Computed values

With DFT-PBEsol, we obtain for Fe6PtNi [P4/mmm] (-0.5% uniaxial strain parallel to [100]) a unit cell dimension c of 6.229 Å, a density of 10.37 g cm⁻³, a mean distance to the closest neighbouring atom of 2.467 Å, a d_min(Pt–first shell) of 2.543 Å, a first-shell Pt bond distance (max.) of 3.115 Å and a mean ε_trans of 0.197 %. With DFT-PBE, we obtain for ordered Hf0.25Zr0.5Ti0.25O2 [I-4] ((110)-plane biaxial strain: +1%) a unit cell dimension c of 10.64 Å, a density of 6.571 g cm⁻³, a mean distance to the closest neighbouring atom of 1.979 Å, a d_min(Ti–first shell) of 1.850 Å, a first-shell Ti bond distance (max.) of 1.878 Å and an out-of-plane strain ε_⊥ for the (110) orientation of -1.416 %. Calculations on ordered Mg0.4Zn0.6S [R3m] ((0001)-plane biaxial strain: -3%) with DFT-PBEsol yield a unit cell dimension c of 48.61 Å, a density of 3.414 g cm⁻³, a mean distance to the closest neighbouring atom of 2.328 Å, a d_min(Mg–first shell) of 2.373 Å, a first-shell Mg bond distance (max.) of 2.442 Å and an out-of-plane strain ε_⊥ for the (0001) orientation of 2.160 %. Calculations on CoNiSi4 [P4/mmm] (-0.8% uniaxial strain along [100]) with DFT-PBEsol yield a unit cell dimension c of 5.365 Å, a density of 5.053 g cm⁻³, a mean distance to the closest neighbouring atom of 2.297 Å, a d_min(Co–first shell) of 2.290 Å, a first-shell Co bond distance (max.) of 2.297 Å and a mean ε_trans of 0.227 %. With DFT-PBE, we obtain for Mg2TlInH6 [P4/mmm] ((100)-plane biaxial strain: +1.2%) a unit cell dimension c of 16.28 Å, a density of 4.712 g cm⁻³, a mean distance to the closest neighbouring atom of 2.177 Å, a d_min(In–first shell) of 2.829 Å, a first-shell In bond distance (max.) of 2.858 Å and an out-of-plane strain ε_⊥ for the (100) orientation of -0.873 %. Calculations on Al4As3Sb [R3m] (+1.2% biaxial strain in the (10-10) plane) with DFT-PBEsol yield a unit cell dimension c of 40.68 Å, a density of 3.807 g cm⁻³, a mean distance to the closest neighbouring atom of 2.496 Å, a d_min(Sb–first shell) of 2.590 Å, a first-shell Sb bond distance (max.) of 2.673 Å and an out-of-plane strain ε_⊥ for the (10-10) orientation of -0.789 %. Experiment gives unstrained Ta3AlC2 (MAX phase, P63/mmc) a = 3.09, c = 19.15 Å. Experiment gives unstrained Ta3AlC2 (P63/mmc) a density of 12.2 g/cm³ (theoretical density from lattice parameters). With DFT-PBEsol, we obtain for Ta3AlC2 MAX phase ((10-10)-plane biaxial strain: +1.5%) a unit cell dimension c of 19.43 Å, a density of 12.30 g cm⁻³, a mean distance to the closest neighbouring atom of 2.299 Å, a d_min(Al–first shell) of 2.887 Å, a first-shell Al bond distance (max.) of 3.122 Å and an out-of-plane strain ε_⊥ for the (10-10) orientation of -0.776 %. Calculations on WMoAgAl5 [P4/mmm] ((100)-plane biaxial strain: +2.4%) with DFT-r2SCAN yield a unit cell dimension c of 8.461 Å, a density of 6.910 g cm⁻³, a mean distance to the closest neighbouring atom of 2.726 Å, a d_min(Mo–first shell) of 2.726 Å, a first-shell Mo bond distance (max.) of 2.945 Å and an out-of-plane strain ε_⊥ for the (100) orientation of -2.212 %. With DFT-r2SCAN, we obtain for NbMo2N3 [P-6m2] ((10-10)-plane biaxial strain: -0.5%) a unit cell dimension c of 17.10 Å, a density of 8.856 g cm⁻³, a mean distance to the closest neighbouring atom of 2.184 Å, a d_min(Nb–first shell) of 2.213 Å, a first-shell Nb bond distance (max.) of 2.217 Å and an out-of-plane strain ε_⊥ for the (10-10) orientation of 0.442 %. Calculations on Fe2Si3 [P-4c2] (-0.75% uniaxial strain along [100]) with DFT-PBEsol yield a unit cell dimension c of 8.387 Å, a density of 5.594 g cm⁻³, a mean distance to the closest neighbouring atom of 2.195 Å, a d_min(Si–first shell) of 2.178 Å, a first-shell Si bond distance (max.) of 2.425 Å and a mean ε_trans of 0.284 %. With DFT-PBEsol, we obtain for Ni2InSb [Pmm2] (4 GPa) a unit cell dimension c of 5.176 Å, a density of 9.336 g cm⁻³, a mean distance to the closest neighbouring atom of 2.478 Å and a mean bond length between the Sb site and its 6 nearest neighbours of 2.598 Å. With DFT-PBEsol, we obtain for Mg2Pt3O8 [R-3m] ((10-10)-plane biaxial strain: +1%) a unit cell dimension c of 14.66 Å, a density of 8.205 g cm⁻³, a mean distance to the closest neighbouring atom of 2.036 Å, a d_min(O–first shell) of 2.002 Å, a first-shell O bond distance (max.) of 2.234 Å and an out-of-plane strain ε_⊥ for the (10-10) orientation of -0.744 %. Calculations on Li2InSb [P4/mmm] ((001)-plane biaxial strain: +2.4%) with DFT-PBEsol (remark: doubtful: the k-mesh, or the interpolation on it, may be too coarse) yield a unit cell dimension c of 6.883 Å, a density of 5.094 g cm⁻³, a mean distance to the closest neighbouring atom of 2.975 Å, a d_min(Sb–first shell) of 2.968 Å, a first-shell Sb bond distance (max.) of 2.968 Å and an out-of-plane strain ε_⊥ for the (001) orientation of -1.638 %. In the lab, unstrained KO3Br (G0_7 type, R3m) shows a = 6.02, c = 8.16 Å. Calculations on KO3Br [R3m] (+0.8% uniaxial strain along [1-100]) with DFT-PBE (remark: doubtful) yield a unit cell dimension c of 8.762 Å. With DFT-PBE, we obtain for ordered Cd0.25Zn0.75S [P3m1] ((10-10)-plane biaxial strain: +0.75%) a unit cell dimension c of 13.06 Å, a density of 4.170 g cm⁻³, a mean distance to the closest neighbouring atom of 2.387 Å, a d_min(Zn–first shell) of 2.360 Å, a first-shell Zn bond distance (max.) of 2.397 Å and an out-of-plane strain ε_⊥ for the (10-10) orientation of -0.637 %. Calculations on MgCdZnO3 [P-3m1] ((11-20)-plane biaxial strain: -1%) with DFT-PBEsol yield a unit cell dimension c of 15.25 Å, a density of 6.562 g cm⁻³, a mean distance to the closest neighbouring atom of 2.143 Å, a d_min(Zn–first shell) of 2.112 Å, a first-shell Zn bond distance (max.) of 2.176 Å and an out-of-plane strain ε_⊥ for the (11-20) orientation of 0.926 %.